Computed values

SSnTe (#6), Pm chemical order, 63% hetero-pairs; MACE-MPA-0 (machine-learned potential) (remark: doubtful: it includes the strain energy of another functional's geometry); relative energy vs. Aem2 ordering -13.66 meV per atom